First-principles data

rev-vdW-DF2 predicts that the Ti(CH3)Cl3–TiSi2(131) adsorption system (Strukturbericht C54 substrate, Si/Ti termination, Miller indices in the a < b < c setting) (remark: some starts fell apart, so it may be short-lived) has a longest Ti-Cl bond length within the adsorbate of 2.63 Å.

r2SCAN+rVV10//rev-vdW-DF2 gives the reaction Rh(cod)(Cp)* → Rh(Cp)* + cod* on Rh(111) precovered with 5.7 NH per nm² (1.57 nm² cell, cod: 1,5-cyclooctadiene) (remark: the same calculation in rev-vdW-DF2 missed its lab check on clean surfaces' barriers; DFT didn't follow the whole path; the slab's lower magnetic state isn't used; it binds differently on the clean surface; the clean surface's value is doubtful) an energy of the transition state less that on the clean surface, both relative to the gas of 1.27 eV.